DFT results

Y$_{2}$ScAlN$_{4}$ (P2/m), neutral Al antisite on the Y site (Al$_{Y}$) (site 2 of 2), calculated in a cell of 32 atoms
functional: DFT-PBEsol
average outward displacement of the defect's nearest neighbors: -0.136 Å
maximum change in position of a host atom: 0.169 Å

CaZnPI (R3m), neutral Zn monovacancy (V$_{Zn}$), calculated in a cell of 28 atoms
functional: DFT-PBE
average outward displacement of the defect's nearest neighbors: 0.132 Å
maximum change in position of a host atom: 0.136 Å

SnSSe (Imma), (110) surface, 10.6 Å film
functional: DFT-PBEsol
ionization potential (IP): 5.82 eV

CoAl (C2/m), (001) surface, 7.8 Å film
functional: DFT-r2SCAN
net spin moment: 0.55 μB per atom

tungsten mononitride (P6$_{3}$/mmc), In atom occupying a W lattice site (In$_{W}$) (site 2 of 2), on 1 of 16 sublattice sites
functional: DFT-PBE
energy of substitution: 2.09 eV

TiTaSi4 (Pmma), (100) surface, 3.6 Å film
functional: PW91
N(E) within ~0.2 eV of E$_{F}$: 0.688 states/eV per atom

YAl$_{2}$N$_{3}$ (Cmc2$_{1}$), (110) surface, 10.0 Å thick
functional: DFT-PBEsol
ionization potential (IP): 3.79 eV

trichromium silicide (Fm$\bar{3}$m), (110) surface, 6.0 Å thick
functional: DFT-r2SCAN
remark: doubtful
net spin moment: 0.63 μB per atom

Ga$_{2}$AlP$_{2}$Sb, (11$\bar{2}$0)-oriented slab, approximately 8 Å thick, indexed in the ordered unit cell, with As on the outermost Sb sites
functional: TPSS
computed direct gap E$_{g}$,dir: 1.300 eV

ScInSi$_{2}$O$_{7}$ (C2)
functional: DFT (LDA)
heat of formation: -3.09 eV atom⁻¹

lanthanum orthotantalate (P2/c)
functional: MS2
remark: doubtful: it includes the strain energy of another functional's geometry
heat of formation: -3.39 eV atom⁻¹

Li$_{2}$Sr$_{2}$CTe (Pmn2$_{1}$), (100) surface, 8.2 Å thick
functional: PBE+D3(BJ)
remark: doubtful: it includes the strain energy of another functional's geometry
surface energy: 0.65 J/m^2